Formula; Case; Method; Isotropic ¹⁷O hyperfine coupling a [MHz]; Axial ¹⁷O hyperfine coupling b (A∥ = a + 2b) [MHz]; Net spin on the atom (in its Voronoi cell) [electrons]
monoclinic hafnium dioxide; Rh replacing Hf, charge +1, spin 1, about C1 symmetry, nucleus: O with 1 Rh at 1.84 Å and 2 Hf at 2.31 to 2.33 Å, 1.84 Å from the atom with the most spin; DD-PBE0 on HSE06 geometries; -16.5; -21.6; 0.445